DFT results

r²SCAN+rVV10//rev-vdW-DF2 predicts that O2* → 2 O* on acac-precovered Ru(0001) (2.5 acac/nm²) (1.59 nm² cell, acac: acetylacetonate) (remark: the same calculation in rev-vdW-DF2 missed its lab check on clean surfaces' barriers; an adsorbed state may be short-lived; the barrier may be far too high, as the top wasn't joined to the reactant; no saddle, as the path falls straight to the products) has an energy of the proposed path's top above the adsorbed reactant of 0.37 eV. LAK + Boltzmann transport with a constant mean free path predicts that NaPd3H2 in No. 65 (DFT-r2SCAN optimised structure, c0 < a0 < b0) (remark: the same calculation in r2SCAN missed its lab check; the mean Hall coefficient's sign depends on the scattering that is assumed; so anisotropic that a polycrystal's value can lie far from the mean) has an ordinary weak-field Hall coefficient at 295 K (negative if electron-like) (field along a) of 0.123 ×10⁻¹⁰ m³/C, an ordinary weak-field Hall coefficient at 295 K (negative if electron-like) (field along b) of 0.483 ×10⁻¹⁰ m³/C, an ordinary weak-field Hall coefficient at 295 K (negative if electron-like) (field along c) of -0.373 ×10⁻¹⁰ m³/C and an ordinary weak-field Hall coefficient at 295 K (negative if electron-like) (averaged over directions) of 0.078 ×10⁻¹⁰ m³/C.